Calculated properties

Q: What does DFT-r2SCAN give for a (11-20) film of CaPtAl2 (about 9 Å thick (on the ordered crystal's own axes))?
A: The vacuum work function is 3.8 eV.

Task: estimate the HISS result for the (100) surface of FePd2Cu (I4/mmm) (5.8 Å film) (remark: doubtful).
Answer: vacuum work function 4.4 eV

Q: What does DFT-PBEsol give for the (311) facet of Cr-Ir compound CrIr3 (Pm-3m, no. 221) (5.7 Å thick film)?
A: The vacuum work function is 4.8 eV.

Task: estimate the HSEsol result for the (110) facet of Ti-Nb-Ir compound Ti4Nb4Ir (I4/mmm, no. 139) (13.6 Å thick film).
Answer: vacuum work function 5.0 eV

Task: estimate the v2-sregTM result for a (10-10) thin film of Sc-Pd-Sn compound ScPd2Sn (ca. 12 Å thick, in the ordered crystal's own setting).
Answer: vacuum work function 3.9 eV

Task: estimate the DFT-PBEsol result for the (110) surface of AuO (I41/a) (12.0 Å film).
Answer: vacuum work function 6.1 eV

Task: estimate the DFT-PBEsol result for the (010) facet of Ir-Ni-Cu-Al compound Ir2NiCu2Al5 (Amm2, no. 38) (8.3 Å thick film).
Answer: vacuum work function 4.8 eV

Q: What does r2SCAN+rVV10 give for the (11-20) surface of MgLaPdAg (R3m) (7.0 Å film)?
A: The vacuum work function is 3.5 eV.

Q: What does DFT-PBEsol give for the (10-10) facet of Au-Al compound Au5Al (P-62m, no. 189) (17.2 Å thick film)?
A: The vacuum work function is 5.0 eV.

Task: estimate the r2SCAN+SOC result for the (11-20) surface of ZrPtGe (P63mc) (6.4 Å film).
Answer: vacuum work function 4.4 eV

Q: What does DFT (LDA) give for the (001) facet of ruthenium nickel silicide RuNiSi (Pnma, no. 62) (10.4 Å thick film)?
A: The vacuum work function is 5.0 eV.

Q: What does DFT-PBEsol give for a (110) film of YScAuAg (about 10 Å thick, with Mg for the outermost Ag)?
A: The vacuum work function is 3.8 eV.